First-principles data

Formula; Space group; System; Theory; Remark; Result
gaseous B(OMe)3; -; name: trimethoxyborane; binary-encounter-Bethe (BEB) theory on Hartree-Fock orbitals with an ωB97M-V threshold; not checked against measurements; "total electron-impact ionization cross section at 100 eV 14.1 Å²; total electron-impact ionization cross section at 200 eV 11.8 Å²; total electron-impact ionization cross section at 500 eV 7.18 Å²; total electron-impact ionization cross section at 1000 eV 4.42 Å²"
gaseous Si(allyl)H3; -; name: (allyl)silane; binary-encounter-Bethe (BEB) theory on Hartree-Fock orbitals with an ωB97M-V threshold; not checked against measurements; "total electron-impact ionization cross section at 70 eV 11.5 Å²; total electron-impact ionization cross section at 100 eV 11.0 Å²; total electron-impact ionization cross section at 200 eV 8.52 Å²; total electron-impact ionization cross section at 500 eV 4.88 Å²; total electron-impact ionization cross section at 1000 eV 2.93 Å²"
Ti2ZrH4; Fd-3m, no. 227; crystal structure from r2SCAN; LAK; its Fermi surface is small, so slight doping could change this greatly; mean Fermi velocity 3.20 ×10⁵ m/s
Si-doped InP (F-43m, 3.1×10²⁰ cm⁻³, 1.56% of P sites substituted); -; non-SOC calculation, ordered array of charge-neutral dopants, undoped r2SCAN+rVV10 cell parameters; TASK on r2SCAN geometries; the same calculation in HSE06 missed its lab check; "rise of the absorption edge 0.126 eV; optical effective mass of the holes 0.546 m_e; unscreened plasma energy 0.880 eV"
AlN(0001), with OH on three in four of the top Al atoms and H2O on the rest; -; "band of the O-H stretch of hydrogen-bonded OH2 bonded to Al (the 4th highest in wavenumber of 6 such; one mode per cell), 1.0 nm² cell"; r2SCAN+rVV10; "the slab has an unscreened polarization field; noisy force constants; rough for a hydrogen-bonded group"; anharmonic wavenumber (Morse estimate) 2461 cm-1
sinoite (disilicon dinitride oxide); -; vacancy–boron defect pair (Vac_{O}–B_{Si}), charge state 0, total spin 1/2, approximate point group C1; r2SCAN on HSE06 geometries; -; "net spin on all the B atoms 0.02 electrons; net spin on all the N atoms 0.27 electrons; net spin on all the O atoms 0.03 electrons; net spin on all the Si atoms 0.68 electrons"
β-Ga2O3(010) slab with a fluorinated surface holding 11.6 F per nm²; -; reaction Ga(CO)* + 3 F* → Ga vacancy + GaF3(CO)(g) at a top Ga atom (originally bonded to 3 F and 2 O), 1.37 nm² supercell; HSE06-D3(BJ)//r2SCAN+rVV10; "not checked against measurements; the surface is metastable, as it has a lower form"; desorption energy of the etch product 4.55 eV
the reaction CH3CH2CH2CH2* → CH3CH2CH2CH* + H* on Ru(0001); -; -; harmonic transition-state theory on optB88-vdW//rev-vdW-DF2; the same calculation in rev-vdW-DF2 missed its lab check on barriers; "log10 of the forward rate constant in s⁻¹ (200 °C) 10.0; log10 of the forward rate constant in s⁻¹ (300 °C) 10.5; log10 of the forward rate constant in s⁻¹ (400 °C) 10.8; log10 of the backward rate constant in s⁻¹ (300 °C, per site at unit coverages) 6.6"
gas-phase dissociation MgCl(OtBu)⁺ → Mg(OtBu)⁺ (rearranged) + Cl; -; -; ωB97M-V//ωB97X-D3(BJ); not checked against measurements; dissociation energy at 0 K 2.87 eV
amorphous-phase Hf2Si2O5N2; -; reaction Si-N + H2O → Si-OH + H-N of one molecule with one Si-N bond, at one 1.7 Å bond picked as typical, with the attacked Si bonded to 2 O and 2 N, and the leaving N to 3 Si at angles of 122° and 123° to the bond, in the product; r2SCAN+rVV10; "a learned potential made the glass; other bonds change too; the attacked bond doesn't fully break"; "Bader charge of the attacked Si 3.17 e; Bader charge of the leaving N -2.04 e; Bader charge of the molecule's O -1.42 e; Bader charge of the transferred H 0.47 e"
silicon; Fd-3m, no. 227; fluorine interstitial at the 90° Shockley partial, Burgers vector 1/6⟨112⟩, line along ⟨110⟩, glide plane (111), core structure: glide set, with the double-period reconstruction, one defect per 15.4 Å of line; r2SCAN meta-GGA; not checked against measurements; "transition level above the bulk valence band (+1/-1, at the core) 0.43 eV; transition level above the bulk valence band (+1/-1, in the bulk) 0.56 eV"
gaseous AlEt3⁻; -; doublet, anion of: triethylaluminium; ωB97X-D3(BJ); the ion is at best metastable; zero-point energy 5.232 eV